Calculated properties

GGA-PBEsol run on AuGeLa in No. 187 finished: density of states within about 0.2 eV of the Fermi level = 0.703 states/eV per atom, mean Fermi velocity = 3.171 10⁵ m/s, Drude plasma energy (mean over directions) = 3.246 eV, Drude plasma energy (in the basal plane) = 3.104 eV, Drude plasma energy (along c) = 3.513 eV, resistivity times mean free path, ρλ (mean over directions) = 18.71 10⁻¹⁶ Ω m²
GGA-PBEsol run on NbPtSi in P63mc finished: density of states within about 0.2 eV of the Fermi level = 0.662 states/eV per atom, shear modulus (Hill average) = 66.65 GPa, Young's modulus (Hill average) = 180.2 GPa, elastic constant C11 = 345.9 GPa, elastic constant C12 = 214.9 GPa, elastic constant C13 = 155.3 GPa